First-principles data

According to r2SCAN+rVV10, HBr adsorbed on AlN(10-10), with one NH2 on each top Al and one H on each top N (coverage 1.08 per nm², reacted: split into Br (unbound) and H (on N), 1 Br-H bond opened) (remark: not checked against measurements; other products may be lower) has a ΔE_ads, reactive, from the gas phase (exothermic < 0) of -1.68 eV.

According to HSE06-D3//r2SCAN+rVV10, Zr(NEtMe)4 adsorbed on Ge(100)-(2×1), with one OH and one H on each dimer, and every OH on the same side of the row (coverage 0.39 per nm², reacted: ZrC12H33N4 (with H from the surface, on O)) (remark: not checked against measurements; other products may be lower) has a ΔE_ads, reactive, from the gas phase (exothermic < 0) of -2.69 eV.